Simulation summary

Q: What does mBJ give for TiGeSiO6 [P2] (remark: doubtful)?
A: The reciprocal of the direction-averaged inverse hole effective mass is 3.594 m₀.

Task: estimate the PBEsol+D3(BJ) result for monoclinic Na5Sb5P6H2 [Cm].
Answer: reciprocal of the direction-averaged inverse hole effective mass 0.704 m₀

Task: estimate the DFT (PBEsol) result for tetragonal SnSi4C5 [I-4].
Answer: reciprocal of the direction-averaged inverse hole effective mass 0.478 m₀, G_H 159.9 GPa, Young's modulus E in the Hill approximation 379.6 GPa, C11 382.4 GPa and C12 93.13 GPa

Task: estimate the DFT (PBE) result for monoclinic Sc2GaAl2N5 (scandium gallium aluminum nitride) [C2/m] (constrained to the Sc2InAl2N5 lattice).
Answer: reciprocal of the direction-averaged inverse hole effective mass 0.447 m₀

Task: estimate the rev-vdW-DF2 result for trigonal Sb2Ge2Se2S3 [P3m1] (remark: doubtful: the gap is so narrow that the bands may be inverted).
Answer: reciprocal of the direction-averaged inverse hole effective mass 0.204 m₀

Task: estimate the DFT (PBEsol) result for tetragonal Pb2HfSnO6 (lead hafnium tin oxide) [P4mm] (constrained to the Pb2TiSnO6 lattice).
Answer: reciprocal of the direction-averaged inverse hole effective mass 0.689 m₀

Task: estimate the DFT (LDA) result for Mg7ZnO8 [Cmmm] (-1.5% uniaxial strain along [100]) (remark: doubtful).
Answer: reciprocal of the direction-averaged inverse hole effective mass 1.775 m₀

Q: What does WC give for monoclinic AsAl2BN4 [Pm] (+1.5% equibiaxial strain in (001))?
A: The reciprocal of the direction-averaged inverse hole effective mass is 1.338 m₀.

Experiment gives unstrained CuCl (F-43m) a hole mass of 2 m_e.
Q: What does r2SCAN+D3(BJ) give for wurtzite CuCl (uniaxially strained by +1.6% along [1-100], zero transverse strain)?
A: The reciprocal of the direction-averaged inverse hole effective mass is 1.155 m₀, the strain energy E_s is 1.043 meV per atom and the stress along the uniaxial loading direction (positive for tension) is 1.065 GPa.

Q: What does rVV10 give for trigonal GeBi3SbS7 [P3m1]?
A: The reciprocal of the direction-averaged inverse hole effective mass is 0.389 m₀.

Task: estimate the SCAN result for monoclinic InGaAsP [Cm] (-2% equibiaxial strain in (010)).
Answer: reciprocal of the direction-averaged inverse hole effective mass 0.138 m₀

Task: estimate the DFT (PBE) result for rhombohedral LiGaS2 (lithium gallium sulfide) [R3m].
Answer: reciprocal of the direction-averaged inverse hole effective mass 0.631 m₀, C11 87.51 GPa, C12 70.89 GPa, C13 18.74 GPa and C33 111.2 GPa